DFT results

Compound  Space group  System  Method  Theoretical VBM–CBM gap [eV]
LaSc2Al2  P4/mbm  -  HSE06  0.00
AuAg2In  P-3m1  (11-20) surface, 9.1 Å thin film  HSEsol  0.00